Calculated properties

Task: estimate the SCAN result for TlGaF6 (#148) (remark: doubtful).
Answer: direction-averaged hole mass mh (harmonic mean) 2.823 mₑ

Task: estimate the r2SCAN result for Cd5Zn2Se7 (R3m) (+0.5% biaxial strain in the (0001) plane).
Answer: direction-averaged hole mass mh (harmonic mean) 0.277 mₑ, strain-induced change in total energy 0.273 meV/atom and average in-plane stress (σxx + σyy)/2 (tensile > 0) 0.455 GPa

Q: What does PET-OMAD-S (machine-learned potential) give for NbW2 (Fd-3m)?
A: The volume is 17.1 Å^3/atom.

Q: What does optB86b-vdW give for Sn4GaS8 (F-43m)?
A: The electronic density of states near the Fermi level (within about 0.4 eV) is 0.477 states/eV per atom.